Calculated properties

Compound; Symmetry; System; Method; Calculated band gap [eV]
Zn2HfSnO6; R3; +2.4% biaxial strain in the (11-20) plane; HSE06@PBE; 4.30
NaGaSi₂O₆ clinopyroxene; -; -; GGA-PBE; 4.15
MgGeTi₂O₆; R3, No. 146; -; LDA+U; 1.87
ordered In₀.₈₇₅Al₀.₁₂₅N; Cm, No. 8; -; r²SCAN; 0.45